Q: What does r²SCAN give for Na₄Cr₅O₁₂ in P3̄, trigonal?
A: The net magnetization is 0.48 μ_B/atom.

Task: estimate the PBE+U result for K₄NaCrO₄ in Pmmn, orthorhombic.
Answer: E_f -1.57 eV per atom